DFT results

La₄RuSe₂S [P2/m, no. 10]
functional: r2SCAN+rVV10
real part ε_1 of the complex permittivity for 633 nm light: 6.7
absorptive part ε_2 of the complex permittivity for 633 nm light: 7.9

Ca3TiNb3N8 [R-3m]
functional: r²SCAN
real part ε_1 of the complex permittivity for 633 nm light: 11
absorptive part ε_2 of the complex permittivity for 633 nm light: 3.4

PtAg₄Zn₅ intermetallic [P4/mmm, no. 123]
functional: r²SCAN
real part ε_1 of the complex permittivity for 633 nm light: -13
absorptive part ε_2 of the complex permittivity for 633 nm light: 9.4

CaMgPdGa₂ intermetallic [Imm2, no. 44]
functional: r²SCAN
real part ε_1 of the complex permittivity for 633 nm light: -9.9
absorptive part ε_2 of the complex permittivity for 633 nm light: 15

Pd₅Zn₃ intermetallic [Cmmm, no. 65]
functional: r²SCAN
real part ε_1 of the complex permittivity for 633 nm light: -8.7
absorptive part ε_2 of the complex permittivity for 633 nm light: 21

Ti4AuSnC2 [P-6m2]
functional: r²SCAN
real part ε_1 of the complex permittivity for 633 nm light: 6.2
absorptive part ε_2 of the complex permittivity for 633 nm light: 20

Ca2PtGe2Si [Fmmm]
functional: r²SCAN
real part ε_1 of the complex permittivity for 633 nm light: 10
absorptive part ε_2 of the complex permittivity for 633 nm light: 11

yuanjiangite (AuSn)
functional: r²SCAN
real part ε_1 of the complex permittivity for 633 nm light: -30
absorptive part ε_2 of the complex permittivity for 633 nm light: 24

lanthanum ruthenium silicide La₂Ru₃Si₅ [Ibam, no. 72]
functional: r²SCAN
real part ε_1 of the complex permittivity for 633 nm light: 6.6
absorptive part ε_2 of the complex permittivity for 633 nm light: 17

CaYMgIn intermetallic [F4̄3m, no. 216]
functional: r²SCAN
real part ε_1 of the complex permittivity for 633 nm light: -2.3
absorptive part ε_2 of the complex permittivity for 633 nm light: 21

CaHfBi₂ intermetallic [R3̄m, no. 166]
functional: r2SCAN+rVV10
real part ε_1 of the complex permittivity for 633 nm light: 2.5
absorptive part ε_2 of the complex permittivity for 633 nm light: 9.1

Mg₂In₅Bi intermetallic [Pbam, no. 55]
functional: r²SCAN
real part ε_1 of the complex permittivity for 633 nm light: -34
absorptive part ε_2 of the complex permittivity for 633 nm light: 21

BaAgIn₃ intermetallic [I4mm, no. 107]
functional: r²SCAN
real part ε_1 of the complex permittivity for 633 nm light: -5.5
absorptive part ε_2 of the complex permittivity for 633 nm light: 14

Sc2NiB6 [Pbam]
functional: r²SCAN
real part ε_1 of the complex permittivity for 633 nm light: 3.8
absorptive part ε_2 of the complex permittivity for 633 nm light: 15

yttrium zirconium arsenide YZrAs₂ [R3̄m, no. 166]
functional: r²SCAN
real part ε_1 of the complex permittivity for 633 nm light: 6.6
absorptive part ε_2 of the complex permittivity for 633 nm light: 8.5

Sc₈C₃N [R3̄m, no. 166]
functional: r²SCAN
real part ε_1 of the complex permittivity for 633 nm light: 1.8
absorptive part ε_2 of the complex permittivity for 633 nm light: 9.8